Calculated properties

- CoFe in Cmmm, under 6 GPa: DFT-PBE density of states within about 0.2 eV of the Fermi energy 0.765 states/eV per atom, mean Fermi velocity ⟨vF⟩ 4.073 10⁵ m/s, spin polarisation of the electronic states near the Fermi level -58.96 %, maximum local spin moment 2.631 Bohr magnetons; vs measured: CoFe (Pm-3m) at ambient pressure: ordered moment 2.9 μB (for Fe)
- Ge2NiPt2 in Amm2, under 7.5 GPa: DFT-r2SCAN density of states within about 0.2 eV of the Fermi energy 0.373 states/eV per atom